DFT results

cubic In2O3, Ga on the In site complexed with N on the O site, charge +1, on the In site with 6 O at 2.13 to 2.23 Å, atom: N with 1 O at 1.56 Å, 1 Ga at 1.92 Å and 2 In at 2.36 to 2.38 Å, part of the defect | PBEsol ΔSCF on r2SCAN geometries (remark: such values missed their lab check) | N 1s core-level binding energy shift relative to substitutional N on the O site in charge state -1: 2.82 eV
Si3N4 on the polar planes of GaN, N atom (bonded to 4 Si at 1.77 to 1.96 Å; 3.4 Å from the defect's centre; 3.6 Å into the amorphous Si3N4 from the interface at the Ga face (0001) of GaN) at an N vacancy (charge +3; 5.3 Å into the amorphous Si3N4 from the interface at the N face (000-1) of GaN) in a stack | PBEsol ΔSCF on HSE06 geometries (remark: atoms' shifts narrowly missed their lab check; one small model of the interface; includes a wider rearrangement of the stack; includes this model's interface dipole) | N 1s binding energy minus its average over interior sites of the GaN without the defect: 2.11 eV | initial-state part of ΔEB(N 1s) w.r.t. the mean EB of interior sites in GaN with the defect absent: 1.60 eV | total N 1s BE shift minus its initial-state part (ref. mean line inside defect-free GaN): 0.51 eV